With r²SCAN, we obtain for orthorhombic HfTaMoC3 (Cmcm, orthorhombic) a ρ_calc of 12.19 g/cm3, a decomposition energy ΔE_d (compound minus competing phases) of 21 meV per atom, a crystal binding energy relative to isolated atoms of 7.78 eV/atom and a DOS at E_F of 0.06 per eV per atom.

With r²SCAN, we obtain for the (10-17) surface of KYTe2 (R-3m) a surface energy γ of 0.35 J m⁻².

Calculations on WIr8Tl (Cmcm) with r²SCAN yield an average volume per atom of 16.0 A^3/atom.

Calculations on orthorhombic BaCu9Al4 (Ima2, orthorhombic) with r²SCAN yield a surface energy γ of the lowest-energy face in its most stable termination of 0.66 J m⁻² and a Φ (lowest-energy face, lowest-energy termination) of 2.15 eV.

Calculations on SnTe (Pnma) with r2SCAN+rVV10, with faces that a learned potential relaxed and DFT didn't yield a nanoparticle formation energy ΔE_f at a size of 5 nm, using slab models relaxed only with a machine-learned interatomic potential of -0.178 eV/atom.

Calculations on triclinic TlAl15Sn8O32 (P1, triclinic) with r2SCANh yield a ρ_calc of 4.31 g/cm3.

Calculations on Cs2NaTlF6 (Fm-3m) with r2SCAN+rVV10 yield a formation energy of -2.74 eV/atom.

With learned potential, on a structure that it relaxed and DFT didn't, we obtain for tetragonal WAl3 (1 1 2) (I4/mmm, tetragonal) (slab: large) a CO adsorption energy E_ads by machine-learned force field (MLFF-optimised geometry, not re-optimised with DFT) of -1.96 eV.

Calculations on tetragonal NaCaPd8Al2 (0 0 1) (P4/nmm, tetragonal) with r²SCAN yield a surface energy γ of 1.12 J m⁻².

Calculations on tetragonal SrGeTe2 (P4/mmm, tetragonal) with r2SCAN+rVV10 yield an average volume per atom of 32.3 A^3/atom.

With a learned potential, on slabs that it relaxed and DFT didn't, we obtain for monoclinic Zn4Fe2O7 (C2/m, monoclinic) a mean surface energy γ of the equilibrium morphology (slabs relaxed by ML force field, not by DFT) of 0.46 J m⁻², a Wulff area fraction of the main facet family from slabs relaxed with a machine-learning potential but not with DFT of 28 %, a flatness of the equilibrium crystal shape from slabs relaxed with a machine-learning potential rather than DFT of 1.29, an equilibrium morphology elongation (slabs optimised with an ML potential, not with DFT) of 2.37 and a Wulff particle sphericity Ψ (surface slabs relaxed by a machine-learning force field, not DFT) of 0.80.

With r²SCAN, we obtain for monoclinic MgCd2BeS4 (2 3 0) (Pc, monoclinic) (remark: perhaps lowered by a distortion) a surface energy γ of 0.50 J m⁻².

Calculations on Cs2SrF4 (I4/mmm) with r²SCAN yield a magnetic moment per atom of 0.00 μB per atom.

With r²SCAN, we obtain for the (101) surface of HfCoAs (Pnma) (no spin) a surface energy γ of 1.83 J m⁻².

Calculations on K2CaTaAs3 (Pnma) with r²SCAN yield a formation energy of -0.73 eV/atom.

With GGA-PBEsol, we obtain for orthorhombic BaSrSn (Pnma, orthorhombic) a magnetic moment per atom of 0.00 μB per atom.

With r²SCAN, we obtain for hexagonal MoIrB (P6_3mc, hexagonal) a magnetic moment per atom of 0.00 μB per atom.

With the study of a defect (r2SCAN+rVV10, against HSE06's band edges, with one trapped carrier's self-interaction removed), we obtain for a phosphorus-for-sulfur substitution (PS) in monoclinic LiAgSiS3 (P2_1/c, monoclinic) a peak position of the acceptor luminescence band of 2.15 eV and a defect formation energy (DFE) with E_F at the center of the band gap, under defect-favoring growth conditions of 1.04 eV.

Calculations on hexagonal Hf5Ti2Sn2N6 (P-6m2, hexagonal) with r²SCAN yield a weighted surface energy γ̄ (Wulff shape) of 0.76 J m⁻², an area fraction of the dominant facet family in the Wulff shape of 68 %, an equilibrium crystal shape (ECS) flatness of 3.96, an elongation of the equilibrium crystal habit of 1, a Wulff shape sphericity Ψ of 0.65 and an E_f of a 5 nm nanoparticle of -1.422 eV/atom.

With r²SCAN, we obtain for hexagonal Ni21Cd5In9Sb7 (P-6, hexagonal) a G-modulus of 54 GPa and an elastic modulus of 141 GPa.

With r²SCAN, we obtain for monoclinic Ag2SnF8 (C2/m, monoclinic) a magnetic moment per atom of 0.00 μB per atom.

Calculations on RaCd30S31 (R-3) with r²SCAN yield an average volume per atom of 20.7 A^3/atom.

With r²SCAN, we obtain for hexagonal Pt2Ge (10-13) (P6_3/mmc, hexagonal) (remark: perhaps lowered by a distortion) a surface energy γ of 1.26 J m⁻².

With r2SCANh, we obtain for triclinic Cu8Cd15ZnIn7BS32 (P1, triclinic) a computed energy band gap of 1.35 eV.

With r²SCAN, we obtain for NaCaSbO4 (Pnma) a bulk elastic modulus of 108 GPa.

Calculations on La2SbN (P4/nmm) with HSE yield a computed minimum direct band gap of 0.13 eV and a computed band gap in the presence of spin-orbit coupling of 0.00 eV.

With r²SCAN, we obtain for tetragonal CuAu4Be (P4/mmm, tetragonal) a computed energy band gap of 0.00 eV.

Calculations on cubic Mo5O12 (P2_13, cubic) with HSE yield a magnetic moment per atom of 0.00 μB per atom.

With r²SCAN, we obtain for hexagonal AcGe2 (P6/mmm, hexagonal) a bulk elastic modulus of 62 GPa.

Calculations on Mg2SnTe3 (P63/mmc) with HSE06 with spin-orbit coupling yield an E_g,dir − E_g (HSE06+SOC) of 0.67 eV and a HSE06 band gap reduction due to spin-orbit coupling of 0.08 eV.

Calculations on hexagonal NaY2Al7C7 (P6_3/mmc, hexagonal) with r²SCAN yield a G-modulus of 107 GPa and an elastic modulus of 252 GPa.

Calculations on tetragonal Pt4Cu4Be8H (P4mm, tetragonal) (non-spin-polarized) with r²SCAN yield an average volume per atom of 10.2 A^3/atom.